Simulation summary

1. monoclinic Na$_4$MgTeO$_6$ in C2, #5, O vacancy (V$_{O}$), on the 4c site with fractional coordinates (0.23, 0.48, 0.3): r2SCAN with HSE06 band edges (remark: further charges may be stable) E(2+/1+) - E$_{VBM}$ 1.96 eV, E$_{CBM}$ - E(2+/1+) 2.64 eV, E(1+/0) - E$_{VBM}$ 2.48 eV, donor ionization energy (1+/0) 2.13 eV
2. monoclinic LiCuCO$_3$ in P2$_1$/c, #14, interstitial Cu (Cu$_{i}$): r2SCAN with HSE06 band edges (remark: further charges may be stable) E(1+/1−) - E$_{VBM}$ 1.80 eV, E$_{CBM}$ - E(1+/1−) 1.76 eV
3. orthorhombic Ca$_2$Ga$_2$O$_5$ in Ima2, #46: r²SCAN volume per atom 12.1 Å³/atom
4. cinnabar (HgS) in P3221, In on Hg's site, in the growth that favours it most: r2SCAN+rVV10 with HSE06 band edges E$_{form}$ (E$_F$ at midgap) 0.36 eV
5. monoclinic InAl$_2$As$_3$(010) surface in Cc, #9, terminated by InAlAs$_2$ over As, from the bulk band edges: HSE06 ionization potential 5.62 eV
6. rhombohedral Ba$_4$SrSn$_5$O$_{15}$ in R-3m, #166, O vacancy (V$_{O}$), 9e site (0.5, 0, 0): HSE06 (remark: further charges may be stable; The perfect crystal gains by a distortion that a defect or a carrier set off in another calculation, so it is probably unstable at 0 K, and these numbers are for the undistorted form) E(2+/1+) - E$_{VBM}$ 2.55 eV, E$_{CBM}$ - E(2+/1+) 0.07 eV, E(1+/0) - E$_{VBM}$ 2.60 eV, donor ionization energy (1+/0) 0.02 eV
7. chalcopyrite ZnSiAs2 in I-42d, Si vacancy: r2SCAN with HSE06 band edges (remark: further charges may be stable) E(2−/3−) - E$_{VBM}$ 1.19 eV, E$_{CBM}$ - E(2−/3−) 0.58 eV, E(3−/4−) - E$_{VBM}$ 1.59 eV, E$_{CBM}$ - E(3−/4−) 0.17 eV
8. triclinic GeAt$_4$O$_{12}$ in P-1, #2, N substituting for O (N$_{O}$), 2i Wyckoff site with reduced coordinates (0.19, 0.04, 0.19): r2SCAN with HSE06 band edges (remark: further charges may be stable) zero-phonon transition energy for electron capture by the q = 0 defect 2.11 eV, structural relaxation energy after a defect of charge 0 captures an electron 1.13 eV, mean phonon energy ħω for electron capture at q = 0 47 meV, Huang–Rhys factor (lower bound) for electron capture in the 0 charge state 24.0, classical barrier for nonradiative electron capture in the 0 charge state 0.21 eV, vertical emission energy for radiative electron capture by the 0 state 0.98 eV
9. LaIrIn2 in Cmcm, dilute Mn solute: r²SCAN (remark: it replaces In) solution energy at the solubility limit 0.20 eV, volume change ΔV -4.6 Å³ per solute atom, impurity magnetic moment 4.1 Bohr magnetons
10. Bi6WO12 in R-3, V on W's site: DD-RSH-CAM E(1−/2−) - E$_{VBM}$ 1.31 eV, E$_{CBM}$ - E(1−/2−) 2.53 eV
11. Mn$_x$In$_{1-x}$Pd$_3$ (x = 0.25) in I4/mmm, #139, disordered solid solution: r²SCAN volume per atom 15.7 Å³/atom
12. orthorhombic BaLaAuSeS$_2$ in Cmcm, #63, electron trapped by its own lattice distortion: r2SCAN+rVV10 (remark: no self-trapped carrier was found) self-trapping energy 0.00 eV